First-principles data

PBEsol predicts that a neutral tantalum antisite on the europium site in EuTa2O6 in P4/mmm, no. 123 (36-atom supercell, referenced to the pure elements) has a formation energy E_f of 7.16 eV.

HSE06 predicts that a neutral silicon vacancy (site 1 of 2) in ordered Sn0.25Si0.25Ge0.5 in C222, no. 21 (24-atom supercell, referenced to the pure elements) (remark: doubtful: it includes the strain energy of another functional's geometry) has a formation energy E_f of 2.98 eV.

r2SCAN+SOC predicts that a neutral tellurium vacancy (site 2 of 2) in Ag5BiTe6 in C2/m, no. 12 (36-atom supercell, referenced to the pure elements) (remark: doubtful: it includes the strain energy of another functional's geometry) has a formation energy E_f of 0.42 eV.

PBEsol predicts that neutral interstitial fluorine in BaUO4 in Pbcm, no. 57 (24-atom supercell, referenced to the pure elements) has a formation energy E_f of -0.73 eV.

PET-OMat-S (machine-learned potential) predicts that a neutral indium vacancy (site 2 of 2) in Pd12In3Sb in P4/mmm, no. 123 (32-atom supercell, referenced to the pure elements) has a formation energy E_f of 3.21 eV.

r2SCAN gives neutral interstitial fluorine in Cs2MnSe2 in Ibam, no. 72 (30-atom supercell, referenced to the pure elements) (remark: not the ground state) a formation energy E_f of -2.85 eV.

r2SCAN predicts that a neutral gallium vacancy (site 2 of 2) in Ga2Al2BAs5 in R3m, no. 160 (40-atom supercell, referenced to the pure elements) (remark: doubtful) has a formation energy E_f of 3.24 eV.

r2SCAN+D3(BJ)-ATM predicts that a neutral sulfur vacancy (next to 6 Ba) in Ba3SnS4 in Pmm2, no. 25 (32-atom supercell, referenced to the pure elements) (remark: doubtful: it includes the strain energy of another functional's geometry) has a formation energy E_f of 4.88 eV.

HSE06 gives a neutral scandium vacancy (4-fold site) in Sc3Si2 in P4/mbm, no. 127 (Sc-rich limit, 30-atom supercell) (remark: doubtful: it includes the strain energy of another functional's geometry) a formation energy E_f of 2.67 eV.

optB86b-vdW predicts that neutral interstitial carbon in AlSnS2 in R-3m, no. 166 (28-atom supercell, referenced to the pure elements) (remark: doubtful: it includes the strain energy of another functional's geometry) has a formation energy E_f of 2.70 eV.

r2SCAN gives a neutral Sn-on-Si antisite (next to 1 Ge and 3 Si) in Sn6GeSi3 in R3m (30-atom cell, from the pure elements) a formation energy E_f of -0.65 eV.

PBEsol predicts that a neutral nitrogen vacancy in InGa4NAs4 in R3m, no. 160 (40-atom supercell, referenced to the pure elements) has a formation energy E_f of 0.88 eV.

r2SCAN predicts that a neutral P-on-In antisite (next to 2 N) in In4NPAs2 in Pmm2 (32-atom cell, from the pure elements) has a formation energy E_f of 1.35 eV.

PET-MAD-S 1.6 (machine-learned potential) predicts that a neutral antimony vacancy (site 1 of 5) in In6AsSb5 in P4mm, no. 99 (24-atom supercell, referenced to the pure elements) has a formation energy E_f of 0.59 eV.

PBEsol gives a neutral gold vacancy (site 1 of 2) in MgAu6In in P-6m2, no. 187 (24-atom supercell, referenced to the pure elements) a formation energy E_f of 0.57 eV.

MACE-MPA-0 (machine-learned potential) predicts that neutral interstitial scandium in Sc2TiGa9 in P4/mmm, no. 123 (24-atom supercell, referenced to the pure elements) has a formation energy E_f of 2.62 eV.

mBEEF predicts that a neutral zirconium vacancy in Zr2In9 in P-3, no. 147 (In-rich limit, 33-atom supercell) (remark: doubtful: it includes the strain energy of another functional's geometry) has a formation energy E_f of -0.03 eV.

MACE-MPA-0 (machine-learned potential) predicts that neutral interstitial oxygen in Pt3Pd3GeSi2 in P3, no. 143 (27-atom supercell, referenced to the pure elements) has a formation energy E_f of -0.12 eV.

r2SCAN+rVV10 gives a neutral oxygen vacancy in Cs2TeO2F4 in C2/m, no. 12 (36-atom supercell, referenced to the pure elements) (remark: doubtful: it includes the strain energy of another functional's geometry) a formation energy E_f of 0.98 eV.

r2SCAN gives a neutral germanium antisite on the silicon site (site 1 of 5) in Ge2Si9C in Cm, no. 8 (48-atom supercell, referenced to the pure elements) a formation energy E_f of 0.24 eV.

PET-OMat-S (machine-learned potential) gives a neutral Y vacancy (4-fold site) in Y5Ir4In in P4/mmm (40-atom cell, from the pure elements) a formation energy E_f of 3.19 eV.

LDA gives a neutral oxygen vacancy in gillardite (H6Cu3NiO6Cl2) (36-atom supercell, referenced to the pure elements) (remark: doubtful: it includes the strain energy of another functional's geometry) a formation energy E_f of 3.69 eV.

PBEsol predicts that a neutral cobalt vacancy in CoCN2 in P63/mmc, no. 194 (32-atom supercell, referenced to the pure elements) has a formation energy E_f of -0.48 eV.

PBEsol gives neutral interstitial indium in RhIn4 in P2/m, no. 10 (In-rich limit, 30-atom supercell) a formation energy E_f of 0.39 eV.

r2SCAN+SOC predicts that a neutral tantalum vacancy (next to 5 Al, 7 Cu, 3 Ta and 1 W) in Ta3WCu4Al4 in Cm, no. 8 (36-atom supercell, referenced to the pure elements) (remark: doubtful: it includes the strain energy of another functional's geometry) has a formation energy E_f of 3.75 eV.

r2SCAN predicts that a neutral Ni-on-Al antisite in Rh2NiAl in P4/mmm (32-atom cell, from the pure elements) has a formation energy E_f of 2.51 eV.

HSE06 gives a neutral phosphorus vacancy (5-fold site) in YCu3P2 in P-1, no. 2 (24-atom supercell, referenced to the pure elements) (remark: doubtful: it includes the strain energy of another functional's geometry) a formation energy E_f of 0.91 eV.

PBEsol gives a neutral vanadium vacancy in VWCr2 in P4/mmm, no. 123 (32-atom supercell, referenced to the pure elements) a formation energy E_f of 4.62 eV.

HSE06 predicts that neutral interstitial silicon in Rb2SiAs2 in Ibam, no. 72 (30-atom supercell, referenced to the pure elements) has a formation energy E_f of 1.98 eV.

r2SCAN+rVV10 predicts that a neutral magnesium vacancy (site 2 of 3) in SrMg6In6 in C2/m, no. 12 (26-atom supercell, referenced to the pure elements) (remark: doubtful) has a formation energy E_f of 0.74 eV.

PET-OMat-S (machine-learned potential) predicts that a neutral nitrogen vacancy in MgRh2NiN in P4/mmm, no. 123 (30-atom supercell, referenced to the pure elements) has a formation energy E_f of -0.07 eV.

MACE-MPA-0 (machine-learned potential) predicts that a neutral lanthanum antisite on the barium site in Ba2LaRuO6 in P-1, no. 2 (30-atom supercell, referenced to the pure elements) (remark: not the ground state) has a formation energy E_f of -1.53 eV.